Calculated properties

* 3C-SiC(1 1 0) slab in F-43m, No. 216, 15.5 Å film with H-terminated surfaces: PBE+D3 ionization potential 5.1 eV
* Pb5S4Se in Immm, (010) surface, 8.9 Å film: HSE06@PBE ionization potential 4.7 eV
* rhombohedral WSTe in R3m, No. 160, sheet, thickness of 2 layers: r2SCAN+rVV10 (remark: doubtful) ionization potential 3.3 eV
* rhombohedral Sb2SSeTe in R3m, No. 160, sheet, 1 monolayer: PBE+D3 (remark: doubtful) ionization potential 5.4 eV